arsenic trioxide (#5) / HSE / calculated least direct gap: 5.01 eV; vs measured: As2O3 (monoclinic, P21/c): band gap = 4.0 eV
CuNb3Se6 (P-62m) / r2SCAN+rVV10 / density: 6.41 g/cm³ / energy above competing phases: 79 meV/atom / cohesive energy: 4.91 eV/atom / states at Fermi level: 0.65 per eV per atom